Computed values

Crystal & Space group & Method & Result \\
\hline
ZnIn2SnSb4 & I-42m, No. 121 & PET-OMat-S (machine-learned potential) & elastic stiffness coefficient c44 25.05 GPa; VRH Poisson's ratio 0.295; polycrystalline longitudinal sound velocity 3.347 km/s; transverse acoustic velocity v_T in polycrystalline form 1.803 km/s; elastic Debye temperature θ_D 183.8 K \\
Ag2BiGaTe4 & I-4, No. 82 & DFT-HSE06 & elastic stiffness coefficient c44 -0.52 GPa \\
MgY2Ag & Fm-3m & DFT (LDA) & elastic stiffness coefficient c44 36.53 GPa; VRH Poisson's ratio 0.326; polycrystalline longitudinal sound velocity 4.190 km/s; transverse acoustic velocity v_T in polycrystalline form 2.128 km/s; elastic Debye temperature θ_D 247.7 K \\
CaIrCuSi2 & I-4m2 & MACE-MPA-0 (machine-learned potential) & elastic stiffness coefficient c44 58.24 GPa; VRH Poisson's ratio 0.305; polycrystalline longitudinal sound velocity 4.968 km/s; transverse acoustic velocity v_T in polycrystalline form 2.629 km/s; elastic Debye temperature θ_D 342.4 K \\